DFT results

We ran PET-OMAD-S (machine-learned potential) on PtTe$_{2}$ (Pa$\bar{3}$) and found that its polycrystalline shear modulus in the Voigt-Reuss-Hill approximation is 17.60 GPa, its Young's modulus (Voigt–Reuss–Hill average) is 49.79 GPa, its elastic tensor component C$_{11}$ is 116.5 GPa, its elastic tensor component C$_{12}$ is 87.82 GPa, its elastic tensor component C$_{44}$ is 20.17 GPa and its Poisson's ratio (Voigt–Reuss–Hill average) is 0.415. When AgTlTe (P$\bar{6}$m2) is calculated with DFT-PBEsol, the polycrystalline shear modulus in the Voigt-Reuss-Hill approximation is 11.76 GPa, the Young's modulus (Voigt–Reuss–Hill average) is 31.84 GPa, the ΔE (vs. Pnma phase) is 42.04 meV per atom, the Poisson's ratio (Voigt–Reuss–Hill average) is 0.354, the polycrystalline P-wave velocity is 2.488 km/s and the aggregate shear-wave velocity V$_{S}$ is 1.182 km/s. We ran EAM (force field) on W3Ta (Ama2) and found that its polycrystalline shear modulus in the Voigt-Reuss-Hill approximation is 110.1 GPa, its Young's modulus (Voigt–Reuss–Hill average) is 286.7 GPa, its Poisson's ratio (Voigt–Reuss–Hill average) is 0.302, its polycrystalline P-wave velocity is 4.663 km/s, its aggregate shear-wave velocity V$_{S}$ is 2.486 km/s and its Debye temperature Θ$_{D}$ from the average sound velocity is 321.2 K. We ran DFT-PBEsol on Sr$_{2}$LaTaO$_{6}$ (R$\bar{3}$) and found that its polycrystalline shear modulus in the Voigt-Reuss-Hill approximation is 48.79 GPa, its Young's modulus (Voigt–Reuss–Hill average) is 129.8 GPa, its elastic tensor component C$_{11}$ is 230.6 GPa, its elastic tensor component C$_{12}$ is 112.9 GPa, its elastic tensor component C$_{13}$ is 73.72 GPa and its elastic tensor component C$_{33}$ is 183.9 GPa. When YZr2Al (P4/mmm) is calculated with SevenNet-l3i5 (machine-learned potential), the polycrystalline shear modulus in the Voigt-Reuss-Hill approximation is 24.90 GPa, the Young's modulus (Voigt–Reuss–Hill average) is 66.98 GPa, the elastic tensor component C$_{11}$ is 102.3 GPa, the elastic tensor component C$_{12}$ is 73.06 GPa, the elastic tensor component C$_{13}$ is 53.30 GPa and the elastic tensor component C$_{33}$ is 91.18 GPa. When CsHgBiF$_{6}$ (P312) is calculated with DFT-PBEsol, the polycrystalline shear modulus in the Voigt-Reuss-Hill approximation is 6.47 GPa, the Young's modulus (Voigt–Reuss–Hill average) is 17.59 GPa, the elastic tensor component C$_{11}$ is 41.60 GPa, the elastic tensor component C$_{12}$ is 30.43 GPa and the elastic tensor component C$_{13}$ is 14.52 GPa. We ran DFT-PBEsol on Sc$_{3}$In$_{3}$Ga$_{2}$N$_{8}$ (P2/m) and found that its polycrystalline shear modulus in the Voigt-Reuss-Hill approximation is 102.8 GPa, its Young's modulus (Voigt–Reuss–Hill average) is 263.1 GPa, its Poisson's ratio (Voigt–Reuss–Hill average) is 0.280, its polycrystalline P-wave velocity is 7.069 km/s and its aggregate shear-wave velocity V$_{S}$ is 3.910 km/s. When InSnTe (R-3m) is calculated with rVV10, the polycrystalline shear modulus in the Voigt-Reuss-Hill approximation is 12.51 GPa, the Young's modulus (Voigt–Reuss–Hill average) is 32.47 GPa, the elastic tensor component C$_{11}$ is 50.48 GPa, the elastic tensor component C$_{12}$ is 18.57 GPa, the elastic tensor component C$_{13}$ is 15.40 GPa and the elastic tensor component C$_{33}$ is 42.42 GPa. When VWCN (P3m1) is calculated with PET-OMat-S (machine-learned potential), the polycrystalline shear modulus in the Voigt-Reuss-Hill approximation is 230.1 GPa, the Young's modulus (Voigt–Reuss–Hill average) is 562.6 GPa, the elastic tensor component C$_{11}$ is 639.4 GPa, the elastic tensor component C$_{12}$ is 171.0 GPa, the elastic tensor component C$_{13}$ is 154.7 GPa and the elastic tensor component C$_{33}$ is 816.8 GPa. We ran DFT-PBEsol on HgZn$_{3}$SeTe$_{3}$ (Pmm2) and found that its polycrystalline shear modulus in the Voigt-Reuss-Hill approximation is 21.63 GPa, its Young's modulus (Voigt–Reuss–Hill average) is 56.76 GPa, its Poisson's ratio (Voigt–Reuss–Hill average) is 0.312, its polycrystalline P-wave velocity is 3.518 km/s and its aggregate shear-wave velocity V$_{S}$ is 1.839 km/s. We ran MACE-MPA-0 (machine-learned potential) on Sr$_{2}$IrCu (R3m) and found that its polycrystalline shear modulus in the Voigt-Reuss-Hill approximation is 12.36 GPa, its Young's modulus (Voigt–Reuss–Hill average) is 31.91 GPa, its elastic tensor component C$_{11}$ is 79.54 GPa, its elastic tensor component C$_{12}$ is 32.95 GPa, its elastic tensor component C$_{13}$ is 7.02 GPa and its elastic tensor component C$_{33}$ is 24.75 GPa. When In$_{3}$AlSbAs$_{3}$ (Cm) is calculated with PET-OMat-S (machine-learned potential), the polycrystalline shear modulus in the Voigt-Reuss-Hill approximation is 25.55 GPa, the Young's modulus (Voigt–Reuss–Hill average) is 65.14 GPa, the Poisson's ratio (Voigt–Reuss–Hill average) is 0.275, the Vickers hardness predicted by an empirical model is 3.859 GPa, the polycrystalline P-wave velocity is 4.039 km/s and the aggregate shear-wave velocity V$_{S}$ is 2.252 km/s. When TiPt4Al (Cmmm) is calculated with EAM (force field) (remark: doubtful: it relaxed to a cell whose proportions differ from the given one's by over 8%), the polycrystalline shear modulus in the Voigt-Reuss-Hill approximation is 47.00 GPa, the Young's modulus (Voigt–Reuss–Hill average) is 130.6 GPa, the Poisson's ratio (Voigt–Reuss–Hill average) is 0.390, the polycrystalline P-wave velocity is 4.117 km/s, the aggregate shear-wave velocity V$_{S}$ is 1.752 km/s and the Debye temperature Θ$_{D}$ from the average sound velocity is 236.7 K. We ran PET-OMAD-S (machine-learned potential) on Ca$_{4}$NPTe (Cmcm) and found that its polycrystalline shear modulus in the Voigt-Reuss-Hill approximation is 36.36 GPa, its Young's modulus (Voigt–Reuss–Hill average) is 88.98 GPa, its Poisson's ratio (Voigt–Reuss–Hill average) is 0.224, its polycrystalline P-wave velocity is 5.508 km/s, its aggregate shear-wave velocity V$_{S}$ is 3.286 km/s and its Debye temperature Θ$_{D}$ from the average sound velocity is 378.3 K. When Sr$_{4}$P$_{2}$ClBr (P2/m) is calculated with PET-OMAD-S+D3(BJ) (machine-learned potential), the polycrystalline shear modulus in the Voigt-Reuss-Hill approximation is 23.42 GPa, the Young's modulus (Voigt–Reuss–Hill average) is 57.99 GPa, the Poisson's ratio (Voigt–Reuss–Hill average) is 0.238, the polycrystalline P-wave velocity is 4.198 km/s, the aggregate shear-wave velocity V$_{S}$ is 2.462 km/s and the Debye temperature Θ$_{D}$ from the average sound velocity is 266.5 K. We ran MACE-MPA-0 (machine-learned potential) on AgAuSnO2 (C2/c) and found that its polycrystalline shear modulus in the Voigt-Reuss-Hill approximation is 10.90 GPa, its Young's modulus (Voigt–Reuss–Hill average) is 29.61 GPa, its maximum zone-centre phonon frequency ω$_{max}$ of the modelled cell is 453.4 cm⁻¹, its Poisson's ratio (Voigt–Reuss–Hill average) is 0.358, its polycrystalline P-wave velocity is 2.391 km/s and its aggregate shear-wave velocity V$_{S}$ is 1.123 km/s. We ran DFT-PBEsol on RbKZrF6 (P312) and found that its polycrystalline shear modulus in the Voigt-Reuss-Hill approximation is 7.78 GPa, its Young's modulus (Voigt–Reuss–Hill average) is 20.23 GPa, its elastic tensor component C$_{11}$ is 39.24 GPa, its elastic tensor component C$_{12}$ is 22.79 GPa and its elastic tensor component C$_{13}$ is 10.50 GPa. We ran PET-OMAD-S (machine-learned potential) on Hf3MoRu2 (P4/mmm) and found that its polycrystalline shear modulus in the Voigt-Reuss-Hill approximation is 73.51 GPa, its Young's modulus (Voigt–Reuss–Hill average) is 193.8 GPa, its elastic tensor component C$_{11}$ is 313.8 GPa, its elastic tensor component C$_{12}$ is 117.6 GPa, its elastic tensor component C$_{13}$ is 109.1 GPa and its elastic tensor component C$_{33}$ is 302.8 GPa. When TiPd$_{5}$Sb (P4/mmm) is calculated with PET-OMat-S (machine-learned potential), the polycrystalline shear modulus in the Voigt-Reuss-Hill approximation is 53.65 GPa, the Young's modulus (Voigt–Reuss–Hill average) is 142.7 GPa, the elastic tensor component C$_{11}$ is 186.9 GPa, the elastic tensor component C$_{12}$ is 110.8 GPa, the elastic tensor component C$_{13}$ is 120.1 GPa and the elastic tensor component C$_{33}$ is 184.8 GPa. When LiMgSeCl (R3m) is calculated with DFT-PBEsol, the polycrystalline shear modulus in the Voigt-Reuss-Hill approximation is 10.24 GPa, the Young's modulus (Voigt–Reuss–Hill average) is 27.70 GPa, the elastic tensor component C$_{11}$ is 53.88 GPa, the elastic tensor component C$_{12}$ is 27.97 GPa and the elastic tensor component C$_{13}$ is 19.44 GPa. We ran DFT-PBEsol on GaAlNP (Pmc2$_{1}$) and found that its polycrystalline shear modulus in the Voigt-Reuss-Hill approximation is 65.93 GPa, its Young's modulus (Voigt–Reuss–Hill average) is 167.8 GPa, its Poisson's ratio (Voigt–Reuss–Hill average) is 0.273, its Vickers hardness predicted by an empirical model is 9.955 GPa, its polycrystalline P-wave velocity is 7.343 km/s and its aggregate shear-wave velocity V$_{S}$ is 4.106 km/s. We ran MACE-MPA-0 (machine-learned potential) on Ba$_{5}$Bi$_{2}$OS (P4/mmm) and found that its polycrystalline shear modulus in the Voigt-Reuss-Hill approximation is 17.66 GPa, its Young's modulus (Voigt–Reuss–Hill average) is 44.19 GPa, its elastic tensor component C$_{11}$ is 57.03 GPa, its elastic tensor component C$_{12}$ is 17.60 GPa, its elastic tensor component C$_{13}$ is 16.19 GPa and its elastic tensor component C$_{33}$ is 52.40 GPa. We ran PET-MAD-S 1.6 (machine-learned potential) on Zn2SnSiSb4 (I-4) and found that its polycrystalline shear modulus in the Voigt-Reuss-Hill approximation is 27.10 GPa, its Young's modulus (Voigt–Reuss–Hill average) is 68.66 GPa, its elastic tensor component C$_{11}$ is 73.21 GPa, its elastic tensor component C$_{12}$ is 36.31 GPa, its elastic tensor component C$_{13}$ is 37.13 GPa and its elastic tensor component C$_{33}$ is 74.66 GPa. We ran MACE-MPA-0 (machine-learned potential) on FeNiPd$_{7}$ (Fmm2) and found that its polycrystalline shear modulus in the Voigt-Reuss-Hill approximation is 62.71 GPa, its Young's modulus (Voigt–Reuss–Hill average) is 167.0 GPa, its maximum zone-centre phonon frequency ω$_{max}$ of the modelled cell is 209.6 cm⁻¹, its mixing energy relative to Fe$_{2}$Pd$_{7}$ and Ni$_{2}$Pd$_{7}$ in the Fmmm structure is -12.46 meV per atom, its Poisson's ratio (Voigt–Reuss–Hill average) is 0.332 and its polycrystalline P-wave velocity is 4.793 km/s.